First-principles data

PET-OMat-S (machine-learned potential) run on tetragonal La2PTe [P4/mmm] finished: VRH shear modulus G = 32.68 GPa, VRH Young's modulus = 84.09 GPa, c11 = 108.1 GPa, c12 = 67.90 GPa, c13 = 20.81 GPa, c33 = 155.7 GPa
PBEsol run on cubic Ca3ZnO4 [Pm-3m] finished: VRH shear modulus G = 79.60 GPa, VRH Young's modulus = 197.0 GPa, highest Gamma-point phonon wavenumber of the calculated cell = 410.0 1/cm, isotropic Poisson ratio (VRH) = 0.237, longitudinal sound speed in the polycrystalline material = 7.529 km/s, polycrystalline transverse sound velocity = 4.419 km/s